r²SCAN predicts that Sc$_{3}$CoGa$_{5}$ (No. 189) has an ω$_{p}$ of 3.14 eV, a square root of the mean-square Fermi velocity of 4.39 ×10⁵ m/s, a product of resistivity and mean free path of 22.8 ×10⁻¹⁶ Ω m², a plasma frequency along the direction where it is lowest of 3.13 eV, a maximum plasma frequency of 3.15 eV and a resistivity–mean free path product along the best axis of 21.8 ×10⁻¹⁶ Ω m².
r²SCAN gives Sc$_{8}$CN$_{3}$S$_{4}$ (No. 166) an ω$_{p}$ of 4.21 eV, a square root of the mean-square Fermi velocity of 5.65 ×10⁵ m/s, a product of resistivity and mean free path of 16.2 ×10⁻¹⁶ Ω m², a plasma frequency along the direction where it is lowest of 3.27 eV, a maximum plasma frequency of 4.61 eV and a resistivity–mean free path product along the best axis of 13.6 ×10⁻¹⁶ Ω m².
r²SCAN predicts that Sr$_{3}$Rh$_{2}$Au$_{2}$Ge$_{4}$ (No. 71) has an ω$_{p}$ of 2.99 eV, a square root of the mean-square Fermi velocity of 4.52 ×10⁵ m/s, a product of resistivity and mean free path of 26.5 ×10⁻¹⁶ Ω m², a plasma frequency along the direction where it is lowest of 2.10 eV, a maximum plasma frequency of 3.39 eV and a resistivity–mean free path product along the best axis of 19.2 ×10⁻¹⁶ Ω m².
r²SCAN gives Sr$_{2}$Pd$_{2}$Ge (No. 15) an ω$_{p}$ of 2.62 eV, a square root of the mean-square Fermi velocity of 3.23 ×10⁵ m/s, a product of resistivity and mean free path of 25.1 ×10⁻¹⁶ Ω m², a plasma frequency along the direction where it is lowest of 2.14 eV, a maximum plasma frequency of 3.35 eV and a resistivity–mean free path product along the best axis of 16.4 ×10⁻¹⁶ Ω m².